HSE06 ΔSCF on r²SCAN geometries run on amorphous InGaZnO4 of low density (5.24 g/cm³), Zn atom (neighbours O at 1.99, 2.03, 2.08 and 2.09 Å; H at 1.83 Å; nearest metal Zn at 2.93 Å; 1.83 Å from the defect) at interstitial H (charge -1; as H on metal; nearest metals Zn at 1.8 Å, In at 1.9 Å, Zn at 2.7 Å, Ga at 2.7 Å and In at 2.8 Å) (remark: not checked against measurements; a learned potential made the glass; usually not the lowest form at this charge; includes a lasting rearrangement of the glass; without the cell's charged background, about 0.2 eV higher per unit of positive charge) finished: core-level Zn 2p binding-energy shift (relative to its element's mean in the defect-free film) = -0.41 eV
HSE06 hybrid DFT run on bixbyite In₂O₃, F in an interstitial position paired with a F dopant on an O site, charge +1, spin 1/2, about C1 symmetry, nucleus: In with 6 O at 2.09 to 2.22 Å, 2.09 Å from the atom with the most spin finished: quadrupole coupling eQVzz/h of ¹¹⁵In = 198 MHz, field-gradient asymmetry η = 0.80, net spin on the atom (in its Voronoi cell) = -0.008 electrons, net s spin on the atom (in its PAW sphere) = -0.011 electrons, net p spin on the atom (in its PAW sphere) = -0.010 electrons, net d spin on the atom (in its PAW sphere) = 0.008 electrons
BEEF-vdW on rescaled rev-vdW-DF2 geometries run on outward hopping of atomic O at the Ir(111) facet, O coverage 5.2 atoms/nm² (3 per cell), most weakly bound atom moving from its most stable subsurface site (depth ≤ 2.15 Å) to its most stable surface site, the rest staying adsorbed (remark: not checked against measurements) finished: overall barrier (without zero-point energy) = 0.24 eV
r²SCAN+rVV10//rev-vdW-DF2 run on CH₃C(CH₂)NH₂* → CH₂C(CH₂)NH₂* + H* on the Si-terminated NiSi₂(111) surface (remark: the same calculation in rev-vdW-DF2 missed its lab check) finished: activation barrier from the adsorbed reactant = 0.59 eV, energy of the transition state relative to the gas-phase reactant = -0.75 eV